{"compound": "clean (0001) facet of Ru", "system": "full inhibitor layer of 1-octanethiol (bound by OctSH → C8H17S* + ½ H2), 1.57 nm² supercell, coverage of 5.7 molecules/nm²", "method": "r2SCAN+rVV10", "largest pinhole diameter after desorption of the least strongly bound molecule [angstrom]": 2.5, "surface coverage θ from the molecules' van der Waals radii": 0.99, "diameter of the largest gap in the layer [angstrom]": 0.4, "average adsorbate height above the surface (to the top atom of each molecule) [angstrom]": 13.1}
{"compound": "clean (110) facet of W", "system": "full inhibitor layer of iodoethane (bound by EtI → C2H4* + I* + ½ H2), 1.48 nm² supercell, coverage of 2.7 molecules/nm²", "method": "r2SCAN+rVV10", "remark": "the first product reacted further", "largest pinhole diameter after desorption of the least strongly bound molecule [angstrom]": 4.5, "surface coverage θ from the molecules' van der Waals radii": 0.81, "diameter of the largest gap in the layer [angstrom]": 1.7, "average adsorbate height above the surface (to the top atom of each molecule) [angstrom]": 2.7}
{"compound": "clean (110) facet of Mo", "system": "full inhibitor layer of imidazole (bound by imidazole → C3H3N2* + ½ H2), 1.54 nm² supercell, coverage of 5.9 molecules/nm²", "method": "r2SCAN+rVV10", "largest pinhole diameter after desorption of the least strongly bound molecule [angstrom]": 2.3, "surface coverage θ from the molecules' van der Waals radii": 0.97, "diameter of the largest gap in the layer [angstrom]": 0.9, "average adsorbate height above the surface (to the top atom of each molecule) [angstrom]": 4.9}